{"compound": "zinc-blende BN", "system": "substitutional copper on the boron site, charge 0, spin 1, about C2v symmetry, nucleus: B with 4 N at 1.54 to 1.57 Å, 2.59 Å from the atom with the most spin, mean of 2 alike", "method": "hybrid DFT (HSE06)", "remark": "in a test radical the isotropic part was over 25% off the all-electron value", "principal ¹¹B hyperfine coupling constant of smallest magnitude [MHz]": -2.21, "¹¹B principal hyperfine component A2 (intermediate in magnitude) [MHz]": -5.09, "principal ¹¹B hyperfine coupling constant with the largest absolute value [MHz]": -6.10, "part of the ¹¹B hyperfine constant a_iso due to core-electron spin polarization [MHz]": 0.44}